DFT results

We ran r2SCAN+U on infinite-layer SrFeO2 and found that its electrons per atom (filled shells, Fe 3d) is 6.1, its band centre from the valence band top (filled shells, Fe 3d) is -3.97 eV, its electrons per atom (filled shells, O 2p) is 5.3 and its band centre from the valence band top (filled shells, O 2p) is -2.91 eV. When Mg3Pd in P63cm, No. 185 is calculated with r2SCAN meta-GGA, the electrons per atom (filled shells, Pd 4d) is 9.7 and the band centre from the Fermi level (filled shells, Pd 4d) is -3.31 eV. When Ti3TaGa2C2 in P3m1, No. 156 is calculated with r2SCAN meta-GGA, the electrons per atom (filled shells, Ga 4p) is 2.3, the band centre from the Fermi level (filled shells, Ga 4p) is -2.68 eV, the electrons per atom (filled shells, C 2p) is 3.3 and the band centre from the Fermi level (filled shells, C 2p) is -3.80 eV. When Sr2YMg9 in R-3m is calculated with r2SCAN meta-GGA, the electrons per atom (filled shells, Y 4d) is 2.4 and the band centre from the Fermi level (filled shells, Y 4d) is -1.03 eV.